DFT results

crystal & symmetry & system & theory & remark & result \\
\hline
wurtzite GaN with Be on 6.25% of the cation sites and compensating vacancies on 2.08% of the N sites & - & fully relaxed, single Ga45Be3N47 SQS & r2SCAN+rVV10 & this method missed its lab check & ordinary component of the high-frequency dielectric tensor, E ⊥ c 5.44; out-of-plane optical dielectric constant (parallel to c) 5.66 \\
an isolated pair of neutral Sr and Hg atoms & - & lowest electronic state found, classical scattering by the repulsive part of the potential, by centre-of-mass energy & scalar-relativistic Hartree-Fock & not checked against measurements & transport cross-section σtr at E = 100 eV 5.50 Å²; transport cross-section σtr at E = 300 eV 3.48 Å²; transport cross-section σtr at E = 1000 eV 2.00 Å²; transport cross-section σtr at E = 3000 eV 1.09 Å² \\
interstitial H in non-crystalline In-Zn oxide of metal ratio In:Zn = 1:2 & - & EF − E_CBM = 0, Δμ = 0 with respect to ½H2 & HSE06 (relaxed in HSE06) & a learned potential made the glass; the activation energy is too high, to judge by measurements & SD over samples of E_f,min + Em,LR, q = +1 0.08 eV \\
W & Im-3m & free-standing 0.67 nm thick (110) film, 3 atomic layers, with 7 N atoms/nm² adsorbed in an ordered layer on the top face & PBEsol on rescaled r2SCAN geometries & not checked against measurements & [E(slab + n N) − E(slab) − (n/2) E(N2)]/n without ZPE -1.90 eV \\
CoSi & No. 198 & freestanding 0.59-nm-diameter nanowire oriented along the [111] direction, wire stoichiometry Co10Si10, 20 atoms in the 1D unit cell & r2SCAN & a lower magnetic state may have been missed; magnetic here, unlike the bulk, perhaps spuriously & maximum atomic magnetic moment 1.45 Bohr magnetons; lowest site magnetic moment (largest moment taken as positive) -0.04 Bohr magnetons; net total of the atom-resolved magnetic moments (20-atom cell) 12.16 Bohr magnetons \\
conversion of surface-bound cyclopentadienyl into surface-bound cyclo[CCHCHCHCH] and an adsorbed hydrogen atom on the Al/Ni-terminated (110) face of NiAl & - & - & harmonic transition-state theory on r2SCAN+rVV10//rev-vdW-DF2 & the same calculation in rev-vdW-DF2 missed its lab check on barriers; the barrier may be too low, as DFT didn't follow the whole path & log10 of the rate constant of the forward reaction in s⁻¹ at 200 °C 3.6; log10 of the rate constant of the forward reaction in s⁻¹ at 300 °C 5.5; log10 of the rate constant of the forward reaction in s⁻¹ at 400 °C 6.9; log10(k_rev/s⁻¹) at 300 °C, per site at unit coverages 7.0 \\
single Mo adatom on the Co_0.75Bi_0.25 top layer of Co(0001) & - & - & RPBE & the added element's arrangement is assumed & shortest distance to an Co atom at the transition state of the lowest-barrier hop 2.13 Å; saddle-point height over the outermost atom of the clean surface, lowest-energy hopping path 0.44 Å; Bader charge in the transition state (TS) of the easiest hop 0.31 e; adatom spin moment magnitude (Hirshfeld) at the lowest-barrier hopping saddle point 0.49 Bohr magnetons \\
one excess Ni atom in methyl-terminated silicate glass (SiCOH) having 2 methyl groups per 3 Si atoms & - & q = +1 e, averaged over the simulation cells & HSE06 on r2SCAN geometries & not checked against measurements; the glass is a bond-switching model & energy barrier to migrate 10 Å from the most stable site 0.94 eV \\
bare Cu(111) & - & reaction AlMe3 → AlMe2* + Me* (AlMe3 = trimethylaluminium) at a full inhibitor layer of butanethiol (bound by BuSH → C4H9S* + ½ H2; 6.1 per nm²), 1.48 nm² cell & optB88-vdW//r2SCAN+rVV10 & not checked against measurements; the inhibitors move aside, over an unknown barrier & reaction energy from the separated reactants to the adsorbed products 2.67 eV \\
HfO2 & No. 29 & tungsten substitutional on hafnium & HSE06 & spin-orbit coupling matters here, and is left out; less sure for a partly filled d or f shell; the host's gap may be too narrow & (-1/-3) thermodynamic transition level above the valence band edge 5.19 eV; (-1/-3) thermodynamic transition level below the conduction band edge 0.89 eV; (-3/-4) thermodynamic transition level above the valence band edge 5.41 eV; (-3/-4) thermodynamic transition level below the conduction band edge 0.67 eV \\
a-InGaZnO4 cooled at a rate of 270 × 10¹² K/s & - & O atom (bonded to 2 In and 1 Zn; 3.24 Å from the defect) at interstitial H (charge -1; as H on metal; nearest metals Zn at 1.6 Å, In at 2.1 Å, Ga at 2.3 Å, Ga at 2.9 Å and Ga at 3.0 Å) & HSE06 on r2SCAN geometries & such values missed their lab check; a learned potential made the glass; usually not the lowest form at this charge & ¹⁷O QCC (C_Q) 4.70 MHz \\
CH3F(ads) → CH3(ads) + F(ads) on CoAl(110) with mixed Al/Co termination & - & - & harmonic transition-state theory on RPBE//rev-vdW-DF2 & - & log10 of the rate constant of the forward reaction in s⁻¹ at 200 °C 5.3; log10 of the rate constant of the forward reaction in s⁻¹ at 300 °C 6.7; log10 of the rate constant of the forward reaction in s⁻¹ at 400 °C 7.7; log10(k_rev/s⁻¹) at 300 °C, per site at unit coverages -2.4; log10 of the reactive sticking coefficient at 300 °C -8.6 \\
Sc3Ni2Si3 & Cmcm & r2SCAN structure, axes a < b < c & r2SCAN & - & areal ballistic conductance for transport normal to the (111) plane 0.297 ×10¹⁵ S/m² \\
gas-phase reaction SbH2(NHtBu) → SbH + tBuNH2 & - & - & PBE0-D3(BJ) & - & transition-state imaginary wavenumber (magnitude) 1483 cm⁻¹; Sb···H separation in the TS structure for the bond undergoing scission 1.821 Å; Sb···N separation in the TS structure for the bond undergoing scission 2.190 Å; transition-state N-H bond length (bond being formed) 1.457 Å \\
the aqueous cleavage of the B-O bond of [B(OH)3-OSiH3]⁻ (a cluster model of borosilicate glass) by acid hydrolysis with H3O⁺ & - & 3 further explicit waters, etchant at 1 mol/L, dissociative path & ωB97M-V/C-PCM//B3LYP-D4 & this method missed its lab check & G_rel of the reactant complex (RC) at 25 °C, with the infinitely separated reactants set to zero -47.0 kJ/mol; Gibbs energy of the first transition state relative to the separated reactants (B-O breaks, 25 °C) -26.9 kJ/mol; G_INT − ΣG(isolated reactants) at 25 °C for the bond-broken intermediate with the vacated site unoccupied -62.3 kJ/mol; Gibbs free energy of TS2 (B–O bond formation) relative to the separated reactants at 25 °C -28.1 kJ/mol; Gibbs free energy change from the separated reactants to the product complex at 25 °C -26.1 kJ/mol \\
Si(NH2)(OH)2-NH2 + H3PO4 reaction in water (Si–N bond breaking, silicon nitride cluster model) & - & microsolvated by 3 extra waters, 1 mol/L etchant, associative route, not the most favorable path found & ωB97M-V/SMD//B3LYP-D4 & this method missed its lab check; ωB97M-V's Si-N barriers are far below those from measured etch rates & free energy of activation ΔG_act (25 °C, max. rise from reactants or any prior minimum) 34.5 kJ/mol \\
the reaction CHCHCCHCH* + O* → CHCHCCHC* + OH* on Ni(111) & - & - & harmonic transition-state theory on RPBE//rev-vdW-DF2 & - & log10 of the forward rate coefficient in s⁻¹ per surface site at 200 °C, for unit coverages of the reactants -2.1; log10 of the forward rate coefficient in s⁻¹ per surface site at 300 °C, for unit coverages of the reactants 0.6; log10 of the forward rate coefficient in s⁻¹ per surface site at 400 °C, for unit coverages of the reactants 2.5; log10(k_rev/s⁻¹) at 300 °C, per site at unit coverages 3.5 \\
the aqueous equilibrium [Zr(C2H4NO2)(OH)3(H2O)] + C2H5NO2 ⇌ [Zr(C2H4NO2)2(OH)2(H2O)2] & - & ligand, in any protonation state: glycinate & PBE0-D3(BJ)/SMD//B3LYP-D4 with 12 explicit outer waters & not checked against measurements, and ωB97M-V/SMD's mean absolute error on binding constants is 1.8 log units & log_10 K (25 °C) 1.8 \\
the sublimation In2(C2H7N2)2(Me)4(s) → In2(C2H7N2)2(Me)4(g) (C2H7N2 has SMILES CN(C)[NH-]) & - & molecular crystal, space group P-1, 1 formula unit per primitive cell, hypothetical packing copied from the Ga analogue & PBE0-D4//rev-vdW-DF2 & the same calculation in rev-vdW-DF2 missed its lab check on differences between like compounds; the real compound may be bridged, and far less volatile & electronic sublimation energy (no vibrational corrections) 93.8 kJ/mol; heat of sublimation at 298 K 87.9 kJ/mol; dispersion component (D4) of the static energy of sublimation 99.9 kJ/mol \\
4H-SiC & No. 186 & copper substitutional on silicon, substitutional site 2b, coordination number 4 with C ligands, mean bond length at the site 1.89 Å & r2SCAN with HSE06 band edges & this method missed its lab check on levels & zero-phonon line (ZPL) for electron capture at q = 0 1.62 eV; relaxation energy E_rel (electron capture, initial charge 0) 0.23 eV; mean phonon energy of the q → q − 1 electron-capture transition with q = 0 88 meV; HR factor S, lower limit (e⁻ capture, charge state 0) 2.7; classical nonradiative multiphonon (NMP) barrier for electron capture in charge state 0 2.04 eV; full width at half maximum of the emission band at 300 K for electron capture at charge 0 0.35 eV \\
TaSi2 & No. 180 & interstitial lithium & optB86b-vdW on r2SCAN geometries & not checked against measurements & impurity formation energy of Li with μ_Li = E_bulk(Li) 2.59 eV \\
first transition state in the aqueous oxidation of the Si-Si bond of SiH(SiH3)2-SiH3 (a cluster model of silicon) by H2O2 & - & 3 further explicit waters, etchant at 1 mol/L, multistep oxidation; at this point: Si-O forms and 2 H transfers & B3LYP-D4/C-PCM & - & Si-Si bond distance (bond to the leaving group) 2.359 Å; imaginary-mode frequency νi (magnitude) 359 cm⁻¹ \\
free-standing (101) slab of polar orthorhombic (Pca21) Hf0.5Zr0.5O2 with 8 cation layers & - & P ∥ c, alt. Hf/Zr planes, Cl⁻ ads. on (+) face, H⁺ ads. on (−) face, 1 each per 37 Å² & r2SCAN+rVV10 & not checked against measurements & interlayer spacing between cation layers 7 and 8 (numbered from the positively polarized surface) 1.629 Å \\
H-covered Ge(001)-2×1, strained by −1.5% in its plane & - & reaction H* + H* → H2(g) (recombinative desorption) with one atom from each of two neighbouring top atoms that aren't dimerised (GeH-H and GeH-H), surface supercell of 2.48 nm² & transition-state theory on rev-vdW-DF2//r2SCAN+rVV10 & r2SCAN+rVV10 missed its lab check on barriers; a lower path may exist & base-10 logarithm of the barrier-crossing rate constant in s⁻¹ at 300 °C -0.6; base-10 logarithm of the barrier-crossing rate constant in s⁻¹ at 400 °C 1.8; base-10 logarithm of the barrier-crossing rate constant in s⁻¹ at 500 °C 3.6 \\
the fcc Rh(111) / 3.6 F atoms per nm² / fcc Rh(111) junction & - & listed from the bottom up, close-packed rows parallel, the two leads aligned & PBEsol & the same calculation in r2SCAN missed its lab check; an idealized interface & work of separation at the weakest cut 3.23 J m⁻² \\
Ru adatom on Ru/Si-terminated Pnma Ru2Si(010) & - & unreconstructed surface & RPBE + transition-state theory with r2SCAN vibrations & the same calculation in r2SCAN missed its lab check on pure metals' adatoms; its lowest form is Ru on Si's site plus Si adatom; this ideal face wouldn't be stable in equilibrium & log10 of the surface-defect hopping diffusivity in cm²/s at 300 °C, parallel to [100] -7.9; log10 [δ_sD_s (cm³/s)] along [100], 100 °C, stoichiometric compound -34.3; log10 [δ_sD_s (cm³/s)] along [100], 300 °C, stoichiometric compound -26.0; log10 [δ_sD_s (cm³/s)] along [100], 400 °C, stoichiometric compound -23.7 \\
reaction SiH2SiH2* → 2 SiH2* on Ni-terminated δ-Ni2Si(100) (axes b < a < c) & - & - & rev-vdW-DF2 & not checked against measurements & ΔrE for separately adsorbed species 0.06 eV \\
amorphous Ga-Zn oxide (Ga:Zn = 1:1) & - & O atom (bonded to 2 Ga and 2 Zn; 2.54 Å from the defect) at interstitial H (charge -1; as H on metal; nearest metals Zn at 1.7 Å, Zn at 1.9 Å, Ga at 2.4 Å, Ga at 3.2 Å and Zn at 3.3 Å) & HSE06 on r2SCAN geometries & such values missed their lab check; a learned potential made the glass; usually not the lowest form at this charge & ¹⁷O QCC (C_Q) 2.83 MHz \\
wurtzite Ga0.75Sc0.25N alloyed with Lu at 2.08% of the cation sites & - & zero stress, one Ga35Sc12LuN48 SQS supercell, best unconstrained minimum-energy path found for switching 48 f.u. & PBEsol & not checked against measurements & polarization switching barrier 84.7 meV per formula unit \\
AlN (wurtzite), Zn content 8.33% and Si content 8.33% of cation sites & - & fully relaxed, single Al40Zn4Si4N48 SQS & r2SCAN+rVV10 & this method missed its lab check & thickness-extensional coupling factor squared, k_t² 5.7 % \\
Si2N2O & Cmc21 & Sn on Si's site, charge 0, atom: O with 1 Si at 1.62 Å and 1 Sn at 1.92 Å, 1.9 Å from the defect & r2SCAN ΔSCF & such values missed their lab check & O 1s binding energy shift with respect to the pristine bulk -0.56 eV; O 1s initial-state CLS vs. defect-free bulk -0.05 eV; core-hole screening component of the oxygen 1s XPS chemical shift vs. the defect-free crystal -0.51 eV \\
Re2Al & No. 139 & missing rhenium atom & PBEsol & the same calculation in r2SCAN missed its lab check on diffusion in compounds & effective energy of formation of the defect at 300 °C, stoichiometric crystal 2.74 eV \\